First-principles data

CaMg₂Br₆, two-dimensional crystal / PBEsol+D3 / EA: 2.84 eV
ordered Al₀.₅In₀.₅N [Amm2] / PBE+D3(BJ) / calculated energy band gap: 0.15 eV; vs experiment: Al0.5In0.5N (alloy, wurtzite, P63mc): optical gap = 2.56 eV (film, sputtered on sapphire, degenerate n-type 10^20-10^21 cm-3, Burstein-Moss shifted)